DFT results

When a Zn atom (bonded to 4 O at 1.89 to 2.05 Å) in low-density amorphous structure of InGaZnO4 at 4.75 grams per cubic centimetre (melt-quench model no. 1, without defects) is calculated with HSE06 on r2SCAN geometries (remark: such values missed their lab check; a learned potential made the glass), the quadrupole coupling C_Q of ⁶⁷Zn is 24.5 MHz.